{"formula": "Ca₄Nb₄SnGe₃", "sg": "No. 38", "xc": "vdW-DF2", "calculated E_gap [eV]": 0.00}
{"formula": "TlGeF₂Br", "sg": "No. 11", "case": "atomically thin sheet, 3 layers thick", "xc": "TM", "IP [eV]": 5.88}
{"formula": "silver indium telluride", "sg": "No. 122", "case": "Mo incorporated on the Ag sublattice (Mo_Ag), 1 of 8 replaced", "xc": "r²SCAN", "length of lattice vector a [Å]": 6.513, "c lattice constant [Å]": 12.90, "mean dopant-site bond length (CN = 4) [Å]": 2.620, "per-atom volume change ΔV/V_0 [%]": 0.269}
{"formula": "Rh₂ZnGe", "sg": "No. 225", "case": "neutral Ge monovacancy (V_Ge), supercell size: 32 atoms", "xc": "HSE", "density of electronic states g(E) within roughly 0.4 eV on either side of the Fermi level [states/eV per atom]": 0.162}
{"formula": "CsCl₂", "sg": "No. 12", "xc": "r²SCAN", "calculated E_gap [eV]": 2.75}
{"formula": "Ge₃Si(100)", "sg": "No. 11", "case": "13.7 Å thick hydrogen-passivated film", "xc": "HSE", "calculated E_gap [eV]": 1.24}
{"formula": "CuHg₂GaS₄", "sg": "No. 82", "case": "Al incorporated on the Hg sublattice (Al_Hg) (site 1 of 2), 1 of 8 replaced", "xc": "PET-MAD-S 1.6 (machine-learned potential)", "substitutional energy [eV]": -1.81}
{"formula": "RbTiSe₂", "case": "slab cut parallel to the (001) plane, with a thickness of about 8 Å, orientation given in the ordered crystal's own axes", "xc": "SCAN+rVV10", "calculated E_gap [eV]": 0.43}